First-principles data

When a bilayer of H-WSeTe (Se-W-Te from the bottom) midway between AbA BcB and AbA CaC stacking (stacking sequence read from the bottom up, capital letters denote anions) is calculated with r2SCAN+rVV10 (remark: not checked against measurements), the energy relative to AbA BcB stacking is 19.21 meV per unit cell, the interlayer spacing between the facing atomic planes is 3.539 Å and the electrostatic potential step (vacuum above minus below) is 1394.8 mV.